* alpha-B2O3: DD-RSH-CAM computed energy band gap 11.37 eV [measured: band gap 9.0 eV (α, hexagonal)]
* ZnMoTeO6 in #18: r2SCAN+D4 computed energy band gap 3.35 eV